Computed values

rock-salt NbC (Fm-3m), +0.75% uniaxial strain along [001] / r2SCAN / resistivity times mean free path, ρλ (in the basal plane) 7.170 10⁻¹⁶ Ω m² / resistivity times mean free path, ρλ (along c) 7.208 10⁻¹⁶ Ω m² / energy relative to the unstrained cell 1.156 meV/atom / uniaxial stress, positive in tension 4.436 GPa
metallic lithium (Im-3m), -1.5% (001) biaxial strain / r2SCAN / resistivity times mean free path, ρλ (in the basal plane) 9.622 10⁻¹⁶ Ω m² / resistivity times mean free path, ρλ (along c) 9.659 10⁻¹⁶ Ω m² / energy relative to the unstrained cell 0.084 meV/atom / mean in-plane stress, positive in tension -0.108 GPa
hcp rhenium, -1.2% (0001) biaxial strain / PBEsol / resistivity times mean free path, ρλ (in the basal plane) 6.753 10⁻¹⁶ Ω m² / resistivity times mean free path, ρλ (along c) 4.361 10⁻¹⁶ Ω m² / energy relative to the unstrained cell 11.04 meV/atom / mean in-plane stress, positive in tension -10.52 GPa
body-centered cubic rubidium, +1.6% (001) biaxial strain, out-of-plane dimension fixed / PBE+SOC / resistivity times mean free path, ρλ (in the basal plane) 22.80 10⁻¹⁶ Ω m² / resistivity times mean free path, ρλ (along c) 22.94 10⁻¹⁶ Ω m² / energy relative to the unstrained cell 1.704 meV/atom / mean in-plane stress, positive in tension 0.238 GPa
alpha-MoB2 (P6/mmm), at 12 GPa / PBEsol / resistivity times mean free path, ρλ (in the basal plane) 5.401 10⁻¹⁶ Ω m² / resistivity times mean free path, ρλ (along c) 4.363 10⁻¹⁶ Ω m²
fluorite-type cobalt disilicide, uniaxial [001] strain of -3% / RPBE / resistivity times mean free path, ρλ (in the basal plane) 9.044 10⁻¹⁶ Ω m² / resistivity times mean free path, ρλ (along c) 10.01 10⁻¹⁶ Ω m² / energy relative to the unstrained cell 4.969 meV/atom / uniaxial stress, positive in tension -4.189 GPa
hcp titanium, P = 1.5 GPa / PBEsol / resistivity times mean free path, ρλ (in the basal plane) 12.24 10⁻¹⁶ Ω m² / resistivity times mean free path, ρλ (along c) 9.664 10⁻¹⁶ Ω m²
NbVCN (R3m) / r2SCAN / resistivity times mean free path, ρλ (in the basal plane) 7.902 10⁻¹⁶ Ω m² / resistivity times mean free path, ρλ (along c) 16.61 10⁻¹⁶ Ω m²
hcp Zn (P63/mmc) / r2SCAN / resistivity times mean free path, ρλ (in the basal plane) 10.63 10⁻¹⁶ Ω m² / resistivity times mean free path, ρλ (along c) 7.765 10⁻¹⁶ Ω m²
alpha-Zr (P63/mmc), +2% biaxial strain in the (0001) plane / r2SCAN / resistivity times mean free path, ρλ (in the basal plane) 15.96 10⁻¹⁶ Ω m² / resistivity times mean free path, ρλ (along c) 12.66 10⁻¹⁶ Ω m² / energy relative to the unstrained cell 9.702 meV/atom / mean in-plane stress, positive in tension 3.184 GPa
fcc elemental silver, -1.5% (001) biaxial strain / revPBE / resistivity times mean free path, ρλ (in the basal plane) 8.757 10⁻¹⁶ Ω m² / resistivity times mean free path, ρλ (along c) 8.636 10⁻¹⁶ Ω m²
δ-titanium dihydride, -1% (001) biaxial strain / r2SCAN / resistivity times mean free path, ρλ (in the basal plane) 13.43 10⁻¹⁶ Ω m² / resistivity times mean free path, ρλ (along c) 12.52 10⁻¹⁶ Ω m² / energy relative to the unstrained cell -1.492 meV/atom / mean in-plane stress, positive in tension 1.727 GPa
TaHfCN (P4/mmm), fixed TiTaCN cell / PBEsol / resistivity times mean free path, ρλ (in the basal plane) 7.255 10⁻¹⁶ Ω m² / resistivity times mean free path, ρλ (along c) 6.559 10⁻¹⁶ Ω m²
hexagonal close-packed lanthanum / r2SCAN / resistivity times mean free path, ρλ (in the basal plane) 11.53 10⁻¹⁶ Ω m² / resistivity times mean free path, ρλ (along c) 6.950 10⁻¹⁶ Ω m²
hexagonal argentous oxide (P-3m1) / PBEsol / resistivity times mean free path, ρλ (in the basal plane) 10.14 10⁻¹⁶ Ω m² / resistivity times mean free path, ρλ (along c) 10.07 10⁻¹⁶ Ω m²
fcc iridium, uniaxial [001] strain of +1.2% / r2SCAN / resistivity times mean free path, ρλ (in the basal plane) 3.802 10⁻¹⁶ Ω m² / resistivity times mean free path, ρλ (along c) 3.673 10⁻¹⁶ Ω m² / energy relative to the unstrained cell 3.198 meV/atom / uniaxial stress, positive in tension 5.965 GPa
molybdenum phosphide (P-6m2) / r2SCAN / resistivity times mean free path, ρλ (in the basal plane) 13.06 10⁻¹⁶ Ω m² / resistivity times mean free path, ρλ (along c) 9.187 10⁻¹⁶ Ω m²
tantalum metal (Im-3m), +0.5% (001) biaxial strain / r2SCAN / resistivity times mean free path, ρλ (in the basal plane) 4.396 10⁻¹⁶ Ω m² / resistivity times mean free path, ρλ (along c) 4.251 10⁻¹⁶ Ω m² / energy relative to the unstrained cell 0.516 meV/atom / mean in-plane stress, positive in tension 1.007 GPa
tantalum phosphide (P-6m2), fixed MoP cell / LDA / resistivity times mean free path, ρλ (in the basal plane) 45.50 10⁻¹⁶ Ω m² / resistivity times mean free path, ρλ (along c) 28.58 10⁻¹⁶ Ω m²
vanadium monoselenide (P63/mmc), fixed VP cell / PBEsol / resistivity times mean free path, ρλ (in the basal plane) 11.23 10⁻¹⁶ Ω m² / resistivity times mean free path, ρλ (along c) 6.617 10⁻¹⁶ Ω m²
VTi2CN2 (I4/mmm) / r2SCAN / resistivity times mean free path, ρλ (in the basal plane) 6.218 10⁻¹⁶ Ω m² / resistivity times mean free path, ρλ (along c) 29.57 10⁻¹⁶ Ω m² / Poisson's ratio (Hill average) 0.218 / longitudinal speed of sound in a polycrystal 10.16 km/s / transverse speed of sound in a polycrystal 6.103 km/s / elastic Debye temperature 954.6 K
Ag2YB2C (I4/mmm) / PBEsol / resistivity times mean free path, ρλ (in the basal plane) 13.67 10⁻¹⁶ Ω m² / resistivity times mean free path, ρλ (along c) 16.79 10⁻¹⁶ Ω m² / Poisson's ratio (Hill average) 0.340 / longitudinal speed of sound in a polycrystal 5.614 km/s / transverse speed of sound in a polycrystal 2.768 km/s / elastic Debye temperature 389.9 K
hcp Mg (P63/mmc), at 8 GPa / PBEsol / resistivity times mean free path, ρλ (in the basal plane) 9.847 10⁻¹⁶ Ω m² / resistivity times mean free path, ρλ (along c) 9.138 10⁻¹⁶ Ω m²
TaWMoP3 (P3m1) / r2SCAN / resistivity times mean free path, ρλ (in the basal plane) 14.61 10⁻¹⁶ Ω m² / resistivity times mean free path, ρλ (along c) 10.55 10⁻¹⁶ Ω m² / Poisson's ratio (Hill average) 0.246 / longitudinal speed of sound in a polycrystal 6.354 km/s / transverse speed of sound in a polycrystal 3.687 km/s / elastic Debye temperature 495.5 K